Relaxed structures from a DFT study of CHCHC adsorbed on Al/Cu-terminated η2-CuAl(001) (axes b < c < a)

They can include metastable forms and reference structures, such as a clean host or a free molecule. Learned potentials proposed many of the starting structures, and made any amorphous part.

A slab (Al60C3Cu55H2), relaxed in rev-vdW-DF2 with the first 80 atoms held:
120
Lattice="11.861 0 0 -5.7262 10.3872 0 0 0 27.5" pbc="T T F"
Al 3.222 1.439 6
Cu 5.719 1.651 6.026
Al -0.295 3.516 6
Cu 2.202 3.728 6.026
Al 8.048 5.594 6
Cu -1.315 5.806 6.026
Al 4.531 7.671 6
Cu 7.028 7.883 6.026
Al 1.013 9.749 6
Cu 3.511 9.961 6.026
Al 8.217 1.863 6.053
Al 4.699 3.94 6.053
Al 1.182 6.018 6.053
Al -2.335 8.095 6.053
Al 6.008 10.173 6.053
Cu 1.074 1.818 7.314
Cu 9.417 3.895 7.314
Cu 5.9 5.973 7.314
Cu 2.382 8.05 7.314
Cu -1.135 10.128 7.314
Cu 10.333 1.429 7.399
Cu 6.815 3.507 7.399
Cu 3.298 5.584 7.399
Cu -0.219 7.662 7.399
Cu -3.737 9.739 7.399
Al 5.745 1.694 8.638
Al 2.228 3.772 8.638
Al -1.29 5.849 8.638
Al 7.054 7.926 8.638
Al 3.536 10.004 8.638
Al 2.954 0.985 8.86
Al -0.563 3.063 8.86
Al 7.78 5.14 8.86
Al 4.263 7.217 8.86
Al 0.745 9.295 8.86
Al 0.163 0.276 9.083
Al 8.507 2.353 9.083
Al 4.989 4.431 9.083
Al 1.472 6.508 9.083
Al -2.046 8.586 9.083
Cu 7.436 0.541 10.321
Cu 3.919 2.618 10.321
Cu 0.401 4.696 10.321
Cu -3.116 6.773 10.321
Cu 5.227 8.851 10.321
Cu 4.834 0.152 10.406
Cu 1.317 2.229 10.406
Cu -2.201 4.307 10.406
Cu 6.143 6.384 10.406
Cu 2.625 8.462 10.406
Al 9.552 0.107 11.668
Cu 0.189 0.319 11.694
Al 2.686 0.531 11.72
Al 6.035 2.185 11.668
Cu 8.532 2.397 11.694
Al -0.832 2.608 11.72
Al 2.517 4.262 11.668
Cu 5.015 4.474 11.694
Al 7.512 4.686 11.72
Al -1 6.34 11.668
Cu 1.497 6.551 11.694
Al 3.995 6.763 11.72
Al -4.518 8.417 11.668
Cu -2.02 8.629 11.694
Al 0.477 8.841 11.72
Cu 7.404 0.486 12.982
Cu 3.886 2.564 12.982
Cu 0.369 4.641 12.982
Cu -3.148 6.718 12.982
Cu 5.195 8.796 12.982
Cu 4.802 0.097 13.067
Cu 1.284 2.175 13.067
Cu -2.233 4.252 13.067
Cu 6.111 6.33 13.067
Cu 2.593 8.407 13.067
Al 0.214 0.362 14.305
Al 8.557 2.44 14.305
Al 5.04 4.517 14.305
Al 1.523 6.595 14.305
Al -1.995 8.672 14.305
Al 5.79 1.743 14.529
Al 2.249 3.835 14.53
Al -1.244 5.933 14.521
Al 3.587 10.084 14.521
Al 7.05 7.921 14.577
Al -0.555 3.112 14.749
Al 7.835 5.142 14.714
Al 4.238 7.266 14.714
Al 0.785 9.326 14.749
Al 2.994 1.053 14.844
Cu 6.756 3.353 16.042
Cu 3.192 5.458 16.042
Cu -3.861 9.529 16.02
Cu 7.732 0.955 16.144
Cu 10.328 1.244 16.131
Cu 0.621 5.155 16.145
Cu -2.9 7.156 16.088
Cu -0.378 7.567 16.131
Cu 5.458 9.224 16.087
Cu 4.193 3.082 16.165
Al 8.963 3.033 17.116
Al 5.427 5.172 17.104
Al 1.847 7.236 17.116
Cu 7.885 5.253 17.206
Cu 4.311 7.363 17.206
Al 0.723 0.957 17.259
Al 5.628 1.394 17.347
Cu -0.411 3.182 17.259
Al 2.021 3.525 17.347
Al -1.531 5.46 17.311
Al -1.719 9.405 17.258
Cu 0.777 9.486 17.259
Al 3.312 9.604 17.311
Cu 3.21 1.419 17.57
Al 6.819 7.529 17.559
C -3.492 10.152 18.004
C -3.899 9.472 19.243
C 7.272 8.303 19.285
H -3.6 9.985 20.173
H 7.015 7.875 20.261

A slab (Al60C3Cu55H2), relaxed in rev-vdW-DF2 with the first 80 atoms held:
120
Lattice="11.861 0 0 -5.7262 10.3872 0 0 0 27.5" pbc="T T F"
Al 3.222 1.439 6
Cu 5.719 1.651 6.026
Al -0.295 3.516 6
Cu 2.202 3.728 6.026
Al 8.048 5.594 6
Cu -1.315 5.806 6.026
Al 4.531 7.671 6
Cu 7.028 7.883 6.026
Al 1.013 9.749 6
Cu 3.511 9.961 6.026
Al 8.217 1.863 6.053
Al 4.699 3.94 6.053
Al 1.182 6.018 6.053
Al -2.335 8.095 6.053
Al 6.008 10.173 6.053
Cu 1.074 1.818 7.314
Cu 9.417 3.895 7.314
Cu 5.9 5.973 7.314
Cu 2.382 8.05 7.314
Cu -1.135 10.128 7.314
Cu 10.333 1.429 7.399
Cu 6.815 3.507 7.399
Cu 3.298 5.584 7.399
Cu -0.219 7.662 7.399
Cu -3.737 9.739 7.399
Al 5.745 1.694 8.638
Al 2.228 3.772 8.638
Al -1.29 5.849 8.638
Al 7.054 7.926 8.638
Al 3.536 10.004 8.638
Al 2.954 0.985 8.86
Al -0.563 3.063 8.86
Al 7.78 5.14 8.86
Al 4.263 7.217 8.86
Al 0.745 9.295 8.86
Al 0.163 0.276 9.083
Al 8.507 2.353 9.083
Al 4.989 4.431 9.083
Al 1.472 6.508 9.083
Al -2.046 8.586 9.083
Cu 7.436 0.541 10.321
Cu 3.919 2.618 10.321
Cu 0.401 4.696 10.321
Cu -3.116 6.773 10.321
Cu 5.227 8.851 10.321
Cu 4.834 0.152 10.406
Cu 1.317 2.229 10.406
Cu -2.201 4.307 10.406
Cu 6.143 6.384 10.406
Cu 2.625 8.462 10.406
Al 9.552 0.107 11.668
Cu 0.189 0.319 11.694
Al 2.686 0.531 11.72
Al 6.035 2.185 11.668
Cu 8.532 2.397 11.694
Al -0.832 2.608 11.72
Al 2.517 4.262 11.668
Cu 5.015 4.474 11.694
Al 7.512 4.686 11.72
Al -1 6.34 11.668
Cu 1.497 6.551 11.694
Al 3.995 6.763 11.72
Al -4.518 8.417 11.668
Cu -2.02 8.629 11.694
Al 0.477 8.841 11.72
Cu 7.404 0.486 12.982
Cu 3.886 2.564 12.982
Cu 0.369 4.641 12.982
Cu -3.148 6.718 12.982
Cu 5.195 8.796 12.982
Cu 4.802 0.097 13.067
Cu 1.284 2.175 13.067
Cu -2.233 4.252 13.067
Cu 6.111 6.33 13.067
Cu 2.593 8.407 13.067
Al 0.214 0.362 14.305
Al 8.557 2.44 14.305
Al 5.04 4.517 14.305
Al 1.523 6.595 14.305
Al -1.995 8.672 14.305
Al 5.791 1.746 14.521
Al 2.251 3.837 14.521
Al -1.235 5.923 14.52
Al 3.574 10.088 14.52
Al 7.053 7.925 14.618
Al 2.985 1.038 14.747
Al -0.538 3.106 14.747
Al 0.771 9.338 14.747
Al 7.836 5.178 14.777
Al 4.269 7.285 14.777
Cu 6.707 3.368 16.036
Cu 3.229 5.423 16.035
Cu -3.808 9.619 16.03
Cu 10.235 1.305 16.077
Cu 4.139 2.992 16.142
Cu -2.876 7.228 16.143
Cu -0.282 7.516 16.078
Cu 5.509 9.281 16.142
Cu 7.706 0.97 16.192
Cu 0.646 5.139 16.192
Al 0.556 0.981 17.15
Al 8.867 3.127 17.121
Al 1.975 7.197 17.122
Al -1.619 9.271 17.149
Cu 3.03 1.114 17.273
Al 5.528 1.288 17.31
Cu -0.523 3.241 17.254
Al 1.976 3.386 17.31
Cu 7.704 5.408 17.281
Al -1.601 5.496 17.305
Cu 4.533 7.281 17.281
Cu 0.881 9.417 17.254
Al 3.377 9.562 17.305
Al 5.199 4.787 17.422
Al 7.084 7.981 17.735
C 6.057 6.243 18.308
C 6.378 6.78 19.662
C 7.071 7.951 19.693
H 6.051 6.224 20.556
H -4.49 8.452 20.614

A slab (Al60C3Cu55H2), relaxed in rev-vdW-DF2 with the first 80 atoms held:
120
Lattice="11.861 0 0 -5.7262 10.3872 0 0 0 27.5" pbc="T T F"
Al 3.222 1.439 6
Cu 5.719 1.651 6.026
Al -0.295 3.516 6
Cu 2.202 3.728 6.026
Al 8.048 5.594 6
Cu -1.315 5.806 6.026
Al 4.531 7.671 6
Cu 7.028 7.883 6.026
Al 1.013 9.749 6
Cu 3.511 9.961 6.026
Al 8.217 1.863 6.053
Al 4.699 3.94 6.053
Al 1.182 6.018 6.053
Al -2.335 8.095 6.053
Al 6.008 10.173 6.053
Cu 1.074 1.818 7.314
Cu 9.417 3.895 7.314
Cu 5.9 5.973 7.314
Cu 2.382 8.05 7.314
Cu -1.135 10.128 7.314
Cu 10.333 1.429 7.399
Cu 6.815 3.507 7.399
Cu 3.298 5.584 7.399
Cu -0.219 7.662 7.399
Cu -3.737 9.739 7.399
Al 5.745 1.694 8.638
Al 2.228 3.772 8.638
Al -1.29 5.849 8.638
Al 7.054 7.926 8.638
Al 3.536 10.004 8.638
Al 2.954 0.985 8.86
Al -0.563 3.063 8.86
Al 7.78 5.14 8.86
Al 4.263 7.217 8.86
Al 0.745 9.295 8.86
Al 0.163 0.276 9.083
Al 8.507 2.353 9.083
Al 4.989 4.431 9.083
Al 1.472 6.508 9.083
Al -2.046 8.586 9.083
Cu 7.436 0.541 10.321
Cu 3.919 2.618 10.321
Cu 0.401 4.696 10.321
Cu -3.116 6.773 10.321
Cu 5.227 8.851 10.321
Cu 4.834 0.152 10.406
Cu 1.317 2.229 10.406
Cu -2.201 4.307 10.406
Cu 6.143 6.384 10.406
Cu 2.625 8.462 10.406
Al 9.552 0.107 11.668
Cu 0.189 0.319 11.694
Al 2.686 0.531 11.72
Al 6.035 2.185 11.668
Cu 8.532 2.397 11.694
Al -0.832 2.608 11.72
Al 2.517 4.262 11.668
Cu 5.015 4.474 11.694
Al 7.512 4.686 11.72
Al -1 6.34 11.668
Cu 1.497 6.551 11.694
Al 3.995 6.763 11.72
Al -4.518 8.417 11.668
Cu -2.02 8.629 11.694
Al 0.477 8.841 11.72
Cu 7.404 0.486 12.982
Cu 3.886 2.564 12.982
Cu 0.369 4.641 12.982
Cu -3.148 6.718 12.982
Cu 5.195 8.796 12.982
Cu 4.802 0.097 13.067
Cu 1.284 2.175 13.067
Cu -2.233 4.252 13.067
Cu 6.111 6.33 13.067
Cu 2.593 8.407 13.067
Al 0.214 0.362 14.305
Al 8.557 2.44 14.305
Al 5.04 4.517 14.305
Al 1.523 6.595 14.305
Al -1.995 8.672 14.305
Al 5.777 1.767 14.518
Al 2.251 3.834 14.539
Al -1.235 5.928 14.51
Al 7.136 7.956 14.482
Al 3.522 10.048 14.587
Al 2.975 1.035 14.736
Al 7.816 5.17 14.716
Al 4.279 7.193 14.696
Al 0.735 9.359 14.757
Al -0.543 3.14 14.873
Cu 5.453 9.141 15.861
Cu -3.818 9.58 16.022
Cu 7.685 0.967 16.141
Cu 10.245 1.304 16.088
Cu 6.699 3.381 16.052
Cu 3.186 5.438 16.086
Cu -2.857 7.229 16.139
Cu -0.275 7.518 16.081
Cu 4.134 3.044 16.18
Cu 0.635 5.099 16.23
Al 5.386 5.157 17.115
Al 1.918 7.248 17.149
Al -1.592 9.296 17.108
Cu 7.829 5.344 17.18
Al -1.581 5.459 17.238
Cu 4.345 7.4 17.211
Cu 3.019 1.094 17.252
Al 5.52 1.314 17.299
Al 8.729 3.016 17.345
Al 1.899 3.26 17.285
Al 6.805 7.597 17.262
Cu 0.926 9.47 17.279
Al 0.562 0.638 17.409
Cu -0.565 3.214 17.508
Al 3.537 9.767 17.532
C 10.653 0.673 18.211
C 9.665 2.818 19.058
C 10.464 1.704 19.217
H 9.585 3.528 19.892
H 10.994 1.55 20.173

A slab (Al60C3Cu55H2), relaxed in rev-vdW-DF2 with the first 80 atoms held:
120
Lattice="11.861 0 0 -5.7262 10.3872 0 0 0 27.5" pbc="T T F"
Al 3.222 1.439 6
Cu 5.719 1.651 6.026
Al -0.295 3.516 6
Cu 2.202 3.728 6.026
Al 8.048 5.594 6
Cu -1.315 5.806 6.026
Al 4.531 7.671 6
Cu 7.028 7.883 6.026
Al 1.013 9.749 6
Cu 3.511 9.961 6.026
Al 8.217 1.863 6.053
Al 4.699 3.94 6.053
Al 1.182 6.018 6.053
Al -2.335 8.095 6.053
Al 6.008 10.173 6.053
Cu 1.074 1.818 7.314
Cu 9.417 3.895 7.314
Cu 5.9 5.973 7.314
Cu 2.382 8.05 7.314
Cu -1.135 10.128 7.314
Cu 10.333 1.429 7.399
Cu 6.815 3.507 7.399
Cu 3.298 5.584 7.399
Cu -0.219 7.662 7.399
Cu -3.737 9.739 7.399
Al 5.745 1.694 8.638
Al 2.228 3.772 8.638
Al -1.29 5.849 8.638
Al 7.054 7.926 8.638
Al 3.536 10.004 8.638
Al 2.954 0.985 8.86
Al -0.563 3.063 8.86
Al 7.78 5.14 8.86
Al 4.263 7.217 8.86
Al 0.745 9.295 8.86
Al 0.163 0.276 9.083
Al 8.507 2.353 9.083
Al 4.989 4.431 9.083
Al 1.472 6.508 9.083
Al -2.046 8.586 9.083
Cu 7.436 0.541 10.321
Cu 3.919 2.618 10.321
Cu 0.401 4.696 10.321
Cu -3.116 6.773 10.321
Cu 5.227 8.851 10.321
Cu 4.834 0.152 10.406
Cu 1.317 2.229 10.406
Cu -2.201 4.307 10.406
Cu 6.143 6.384 10.406
Cu 2.625 8.462 10.406
Al 9.552 0.107 11.668
Cu 0.189 0.319 11.694
Al 2.686 0.531 11.72
Al 6.035 2.185 11.668
Cu 8.532 2.397 11.694
Al -0.832 2.608 11.72
Al 2.517 4.262 11.668
Cu 5.015 4.474 11.694
Al 7.512 4.686 11.72
Al -1 6.34 11.668
Cu 1.497 6.551 11.694
Al 3.995 6.763 11.72
Al -4.518 8.417 11.668
Cu -2.02 8.629 11.694
Al 0.477 8.841 11.72
Cu 7.404 0.486 12.982
Cu 3.886 2.564 12.982
Cu 0.369 4.641 12.982
Cu -3.148 6.718 12.982
Cu 5.195 8.796 12.982
Cu 4.802 0.097 13.067
Cu 1.284 2.175 13.067
Cu -2.233 4.252 13.067
Cu 6.111 6.33 13.067
Cu 2.593 8.407 13.067
Al 0.214 0.362 14.305
Al 8.557 2.44 14.305
Al 5.04 4.517 14.305
Al 1.523 6.595 14.305
Al -1.995 8.672 14.305
Al 5.784 1.788 14.518
Al 2.279 3.852 14.547
Al -1.237 5.915 14.513
Al 7.063 7.919 14.602
Al 3.53 10.034 14.587
Al 2.994 1.057 14.734
Al 7.84 5.153 14.741
Al 0.718 9.351 14.732
Al -0.52 3.12 14.777
Al 4.277 7.254 14.754
Cu -3.805 9.625 15.941
Cu 10.284 1.278 16.04
Cu -0.286 7.49 16.049
Cu 7.67 0.991 16.145
Cu 6.731 3.388 16.085
Cu 3.247 5.467 16.102
Cu -2.845 7.191 16.141
Cu 5.472 9.25 16.06
Cu 4.179 3.069 16.208
Cu 0.679 5.089 16.218
Al 8.938 3.041 17.13
Al 5.469 5.23 17.145
Al 1.921 7.254 17.127
Al -1.659 9.257 17.092
Cu 3.027 1.099 17.236
Cu 0.768 9.43 17.242
Al 5.499 1.291 17.295
Cu -0.445 3.078 17.319
Al 1.976 3.293 17.298
Cu 7.897 5.325 17.262
Al -1.499 5.416 17.285
Cu 4.439 7.413 17.316
Al 0.518 0.617 17.505
Al 3.102 9.781 17.548
Al 7.048 7.73 17.601
C 4.797 9.216 18.164
C -4.767 9.152 19.018
C 5.775 9.61 19.134
H -4.026 9.415 19.782
H 5.462 10.271 19.96

A slab (Al60C3Cu55H2), relaxed in rev-vdW-DF2 with the first 80 atoms held:
120
Lattice="11.861 0 0 -5.7262 10.3872 0 0 0 27.5" pbc="T T F"
Al 3.222 1.439 6
Cu 5.719 1.651 6.026
Al -0.295 3.516 6
Cu 2.202 3.728 6.026
Al 8.048 5.594 6
Cu -1.315 5.806 6.026
Al 4.531 7.671 6
Cu 7.028 7.883 6.026
Al 1.013 9.749 6
Cu 3.511 9.961 6.026
Al 8.217 1.863 6.053
Al 4.699 3.94 6.053
Al 1.182 6.018 6.053
Al -2.335 8.095 6.053
Al 6.008 10.173 6.053
Cu 1.074 1.818 7.314
Cu 9.417 3.895 7.314
Cu 5.9 5.973 7.314
Cu 2.382 8.05 7.314
Cu -1.135 10.128 7.314
Cu 10.333 1.429 7.399
Cu 6.815 3.507 7.399
Cu 3.298 5.584 7.399
Cu -0.219 7.662 7.399
Cu -3.737 9.739 7.399
Al 5.745 1.694 8.638
Al 2.228 3.772 8.638
Al -1.29 5.849 8.638
Al 7.054 7.926 8.638
Al 3.536 10.004 8.638
Al 2.954 0.985 8.86
Al -0.563 3.063 8.86
Al 7.78 5.14 8.86
Al 4.263 7.217 8.86
Al 0.745 9.295 8.86
Al 0.163 0.276 9.083
Al 8.507 2.353 9.083
Al 4.989 4.431 9.083
Al 1.472 6.508 9.083
Al -2.046 8.586 9.083
Cu 7.436 0.541 10.321
Cu 3.919 2.618 10.321
Cu 0.401 4.696 10.321
Cu -3.116 6.773 10.321
Cu 5.227 8.851 10.321
Cu 4.834 0.152 10.406
Cu 1.317 2.229 10.406
Cu -2.201 4.307 10.406
Cu 6.143 6.384 10.406
Cu 2.625 8.462 10.406
Al 9.552 0.107 11.668
Cu 0.189 0.319 11.694
Al 2.686 0.531 11.72
Al 6.035 2.185 11.668
Cu 8.532 2.397 11.694
Al -0.832 2.608 11.72
Al 2.517 4.262 11.668
Cu 5.015 4.474 11.694
Al 7.512 4.686 11.72
Al -1 6.34 11.668
Cu 1.497 6.551 11.694
Al 3.995 6.763 11.72
Al -4.518 8.417 11.668
Cu -2.02 8.629 11.694
Al 0.477 8.841 11.72
Cu 7.404 0.486 12.982
Cu 3.886 2.564 12.982
Cu 0.369 4.641 12.982
Cu -3.148 6.718 12.982
Cu 5.195 8.796 12.982
Cu 4.802 0.097 13.067
Cu 1.284 2.175 13.067
Cu -2.233 4.252 13.067
Cu 6.111 6.33 13.067
Cu 2.593 8.407 13.067
Al 0.214 0.362 14.305
Al 8.557 2.44 14.305
Al 5.04 4.517 14.305
Al 1.523 6.595 14.305
Al -1.995 8.672 14.305
Al 5.78 1.757 14.521
Al 2.271 3.839 14.534
Al 7.055 8.024 14.473
Al 3.584 10.08 14.511
Al -1.241 5.858 14.583
Al 2.983 1.021 14.747
Al 7.746 5.138 14.684
Al 4.285 7.258 14.733
Al -0.498 3.088 14.752
Al 0.79 9.346 14.843
Cu -2.978 7.096 15.858
Cu 10.251 1.311 16.065
Cu 6.719 3.338 16.075
Cu 3.204 5.446 16.088
Cu -0.31 7.525 16.09
Cu 5.519 9.289 16.123
Cu -3.799 9.562 16.061
Cu 7.693 0.955 16.185
Cu 4.166 3.014 16.184
Cu 0.648 5.142 16.177
Al 0.58 0.993 17.102
Al 8.926 3.091 17.139
Al 5.394 5.136 17.114
Cu 7.84 5.282 17.186
Cu 4.382 7.388 17.207
Cu 3.042 1.06 17.268
Al 5.476 1.185 17.27
Cu -0.495 3.276 17.268
Al 1.991 3.372 17.308
Al 1.912 7.148 17.348
Al 6.867 7.538 17.258
Al 3.394 9.632 17.267
Al -1.805 9.057 17.417
Cu 0.934 9.444 17.421
Al -1.574 5.626 17.496
C -1.126 7.391 18.256
C 1.169 8.009 18.998
C -0.126 7.596 19.252
H 1.827 8.225 19.851
H -0.437 7.399 20.294
